| compound | system | functional | remark | result |
|---|---|---|---|---|
| the reaction TaF5(g) + 4/3 (CH3)2NNH2(g) → TaN(s) + 5/3 HCN(g) + CH4(g) + 5 HF(g) | - | r2SCAN+rVV10//rev-vdW-DF2 | this method missed its lab check, putting depositions too far uphill | electronic reaction energy ΔEr 4.75 eV; reaction free energy at 200 °C with each gas at 1 bar 0.86 eV; reaction free energy at 300 °C with each gas at 1 bar 0.14 eV; reaction free energy at 400 °C with each gas at 1 bar -0.59 eV |
| organosilicate glass (SiCOH) with one methyl group to three Si (modelled as Si30C10O55H30) | one triplet O2 molecule, at one cell's bottleneck, in a ring of 11 Si and 11 O atoms, centred 1.31 Å from the nearest atom of the undisturbed glass, closest contact O to H 2.35 Å | r2SCAN on r2SCAN+rVV10 geometries | not checked against measurements; the glass is a bond-switching model; the search can miss sites where the gas takes an electron or reacts | gas permeation barrier, taken as the maximum insertion energy along the easiest path through the glass with respect to the free gas 0.53 eV; diffusion barrier (highest point on the lowest-barrier path through the glass, relative to the lowest-energy site) 0.61 eV |